When an O atom (bonded to 3 In and 1 Zn; 3.16 Å from the defect) at an O vacancy (charge +2; the missing O was bonded to 1 In and 2 Zn; nearest metals Zn at 2.2 Å, Zn at 2.3 Å, In at 2.4 Å, Zn at 3.1 Å and In at 3.1 Å) in amorphous multicomponent oxide with In, Ga and Zn cations in a mole ratio of 2:1:3 is calculated with r2SCAN (remark: such values missed their lab check; a learned potential made the glass), the ¹⁷O QCC (C_Q) is 4.69 MHz and the asymmetry parameter of the nuclear quadrupole interaction is 0.49. When a free-standing (11-20) film of 10 cation layers cut from α (corundum, R-3c) Al2O3 (indexed on a 4.8 × 4.8 × 13.0 Å cell, bare) is calculated with one-shot HSE06 on r2SCAN+rVV10 orbitals and geometries (remark: not checked against measurements), the surface formation energy (mean of both faces) is 2.12 J/m2 and the energy relative to the bulk α (corundum, R-3c) phase is 235.7 meV per cation.